crystal & case & theory & Zr–O distance for the bond formed in the reaction, in the product [Å] \\
\hline
hydroxylated monoclinic ZrO₂(1̄11) with 4.5×10¹⁴ cm⁻² bridging OH groups & reaction O-Zr(NMe2)3* + OH → O-Zr(NMe2)2(OH)* + NMe2 (ligand's substitution by a radical; following O-H* + Zr(NMe2)4 → O-Zr(NMe2)3* + HNMe2; the grafted Zr is bonded to two O of the surface), 1.33 nm² supercell & r²SCAN+rVV10 & 2.12 \\